1. clean tungsten (110) versus OH-terminated amorphous SiO<sub>2</sub> (4.1 OH/nm²), initial uptake of bis(cyclopentadienyl)dimethylhafnium after the inhibitor 3-hexyne (100 Pa; a layer with a one-molecule gap in each cell wherever it stays), p<sub>precursor</sub> = 10 Pa: transition-state theory on optB88-vdW//r2SCAN+rVV10 (no better than guessing on published processes) (remark: r2SCAN+rVV10 missed its lab check on sticking probabilities; first steps on ideal surfaces, not a film's selectivity; one patch of a glass that a learned potential made; the slab has a lower form; this approach missed its lab check on selectivity; uptake on W(110) is rough) log10 of the W(110)/SiO<sub>2</sub> uptake rate ratio at 150 °C -33.5, log10 of the W(110)/SiO<sub>2</sub> uptake rate ratio at 250 °C -28.6
2. the reaction NH2* → NH* + H* on Si-terminated C49-TiSi2(021) (axes a < c < b): harmonic transition-state theory on optB88-vdW//rev-vdW-DF2 (remark: the same calculation in rev-vdW-DF2 missed its lab check on barriers) log10(k<sub>1</sub>/s⁻¹), forward step, T = 200 °C 2.1, log10(k<sub>1</sub>/s⁻¹), forward step, T = 300 °C 4.0, log10(k<sub>1</sub>/s⁻¹), forward step, T = 400 °C 5.3, lg(k<sub>rev</sub>/s⁻¹) at 300 °C, site-normalised, unit coverages 3.4
3. Sc adatom on the Al-terminated ScAl(100) surface (CsCl structure), bulk-truncated surface, most stable termination: RPBE (remark: not checked against measurements; its lowest form is Sc on Al's site plus Al adatom; uses lower magnetic states in which it wasn't relaxed) E<sub>f</sub>^eff at 300 °C (relative to stoichiometric bulk) 0.55 eV
4. InGaZnO4 [P2/m], F on O's site next to interstitial F, with its cations ordered, in its lowest form at each charge: DD-r2SCAN (remark: not checked against measurements) algebraically smallest eigenvalue of P<sub>ij</sub>, the elastic dipole tensor, in the 0 charge state (positive if the crystal expands) 7.0 eV, second-largest principal component of the elastic dipole tensor for charge state 0 (positive if the defect expands the lattice) 14.3 eV, maximum eigenvalue of the elastic dipole tensor P<sub>ij</sub> for q = 0 (positive = expansive) 18.2 eV
5. tetragonal (P42/nmc) ZrO2 with Ca on 6.25% of the cation sites and compensating vacancies on 3.12% of the O sites, clamped to the polar phase's (001) plane at -2% biaxial strain, in its own lowest orientation, one quasi-random Zr30Ca2O62 cell: r2SCAN+rVV10 ρ 5.958 g/cm³, effective polar-mode frequency 243 cm^-1
6. RuOF adsorbed on Ru(0001) already carrying 7.9 O adatoms per square nanometre, supercell area of 1.02 nm²: rev-vdW-DF2 q<sub>Bader</sub>(ads) -0.35 e, adsorption-induced work function change 0.27 eV, maximum harmonic vibrational wavenumber of the adsorbate 682 cm^-1
7. 4-cation-layer rutile (P42/mnm) TiO<sub>2</sub>(110) slab in vacuum, (2×1) surface cell of 38 Å², 2 HF adsorbed per side: r2SCAN on r2SCAN+rVV10 geometries (remark: not checked against measurements; sensitive to the arrangement of H) absolute value of the vacuum-level discontinuity across the film 0.00 eV
8. Ag cluster with 6 atoms on W(110), lowest-lying isomer found, unreacted with the support: GGA-PBEsol (remark: the same calculation in r2SCAN+rVV10 missed its lab check) average adatom–adatom binding energy per atom of the cluster, isolated-adatom reference (positive = attractive) 0.15 eV, E<sub>detach</sub> (one atom to an isolated adatom) 0.23 eV, excess energy per atom relative to the bulk metal -0.18 eV, binding energy per atom relative to free atoms (positive = bound) 3.26 eV, fragmentation energy into adsorbed clusters of 4 and 2 atoms 0.36 eV, fragmentation energy into adsorbed clusters of 3 and 3 atoms 0.38 eV